A substitutional phosphorus impurity at the nitrogen site (next to 2 Ga and 2 In) in ordered In0.2Ga0.8N (space group No. 44) (substituted fraction x = 1/15) was studied in DFT (LDA) (remark: doubtful: it includes the strain energy of another functional's geometry), where its substitutional energy equals 2.1 eV.
Within r2SCAN+rVV10+SOC, a substitutional germanium impurity at the arsenic site (site 5 of 6) in ordered GaP0.25As0.75 (space group No. 6) (substituted fraction x = 1/12) (remark: doubtful: it includes the strain energy of another functional's geometry) is found to have a substitutional energy of 1.4 eV.
Within DFT-r2SCAN, a substitutional tin impurity at the indium site in Al5InSb6 (space group No. 156) (substituted fraction x = 1/4) is found to have a substitutional energy of 1.2 eV.
Within TM, a substitutional chromium impurity at the iron site in AlFe2Ge (space group No. 225) (substituted fraction x = 1/16) (remark: doubtful: it includes the strain energy of another functional's geometry) is found to have a substitutional energy of 0.6 eV.
Within MACE-MPA-0 (machine-learned potential), a substitutional tin impurity at the palladium site in BiPdSe (space group No. 198) (substituted fraction x = 1/8) is found to have a substitutional energy of 0.9 eV.
Within DFT-PBEsol, Nb substituting for Mo in MoP (space group P3m1) (1 in 18) is found to have a substitutional energy of -0.6 eV.
A substitutional phosphorus impurity at the tellurium site in ZnNiCu2Te4 (space group No. 121) (substituted fraction x = 1/16) was studied in DFT-PBEsol, where its substitutional energy equals 0.5 eV.
Within DFT-PBEsol, a substitutional iodine impurity at the sulfur site in V2CS (space group No. 166) (substituted fraction x = 1/7) is found to have a substitutional energy of 3.0 eV.
Within r2SCAN+D3(BJ)+SOC, a substitutional arsenic impurity at the sulfur site (site 2 of 6) in Cd7S6Se (space group No. 160) (substituted fraction x = 1/18) (remark: doubtful: it includes the strain energy of another functional's geometry) is found to have a substitutional energy of 2.7 eV.
Within DFT-HSE06, a substitutional cobalt impurity at the vanadium site (12-fold site) in VLaOSe2 (space group No. 12) (substituted fraction x = 1/6) is found to have a substitutional energy of 2.4 eV.
Within DFT-PBEsol, a substitutional germanium impurity at the carbon site (site 1 of 2) in Y2C3N6 (space group No. 12) (substituted fraction x = 1/9) is found to have a substitutional energy of 2.8 eV.
Within DFT (LDA), Hf substituting for Ta in TaNbW2 (space group P4/mmm) (1 in 8) (remark: doubtful: it includes the strain energy of another functional's geometry) is found to have a substitutional energy of 0.5 eV.
A substitutional beryllium impurity at the iridium site in CuAu-type IrNb (substituted fraction x = 1/16) was studied in r2SCAN-L (remark: doubtful: it includes the strain energy of another functional's geometry), where its substitutional energy equals 1.2 eV.
A substitutional platinum impurity at the palladium site (12-fold site) in Al2Pd5 (space group No. 15) (substituted fraction x = 1/20) was studied in DFT (LDA) (remark: doubtful: it includes the strain energy of another functional's geometry), where its substitutional energy equals -0.1 eV.
As substituting for Sb in A15 V3Sb (space group Pm-3n) (1 in 8) was studied in optB88-vdW (remark: doubtful: it includes the strain energy of another functional's geometry), where its substitutional energy equals -1.1 eV.
Within DFT-HSE06, Ge substituting for Bi (next to 6 Hf) in Hf3TiBi2P2 (space group P3m1) (1 in 8) is found to have a substitutional energy of -0.1 eV.
A substitutional mercury impurity at the indium site in Ga2InBAs4 (space group No. 160) (substituted fraction x = 1/4) was studied in r2SCAN+SOC (remark: doubtful: it includes the strain energy of another functional's geometry), where its substitutional energy equals 0.8 eV.
A substitutional gallium impurity at the antimony site in ordered Hf2BiSb0.5P0.5 (space group No. 164) (substituted fraction x = 1/4) was studied in SevenNet-0 (machine-learned potential), where its substitutional energy equals 0.3 eV.
Within vdW-DF3-opt1, a substitutional selenium impurity at the sulfur site (next to 3 Mo) in ordered W0.25Mo0.75STe (space group No. 187) (substituted fraction x = 1/16) is found to have a substitutional energy of 0.4 eV.
A substitutional cobalt impurity at the titanium site in L12 titanium trialuminide (substituted fraction x = 1/8) was studied in DFT-HSE06, where its substitutional energy equals 1.6 eV.
Within DFT-HSE06, Ag substituting for Rh in RhPdCuIn (space group F-43m) (1 in 8) (remark: doubtful) is found to have a substitutional energy of 0.8 eV.
A substitutional tin impurity at the aluminum site (next to 3 Ag and 9 Al) in AlAg (space group No. 166) (substituted fraction x = 1/16) was studied in r2SCAN+SOC (remark: doubtful: it includes the strain energy of another functional's geometry), where its substitutional energy equals 0.9 eV.
Within DFT-PBEsol, a substitutional silver impurity at the rhodium site (next to 8 Rh and 4 V) in GaRh6V (space group No. 123) (substituted fraction x = 1/24) is found to have a substitutional energy of 1.2 eV.
A substitutional antimony impurity at the nitrogen site (site 1 of 6) in AlInSc4N6 (space group No. 25) (substituted fraction x = 1/24) was studied in DFT (LDA) (remark: doubtful: it includes the strain energy of another functional's geometry), where its substitutional energy equals 8.2 eV.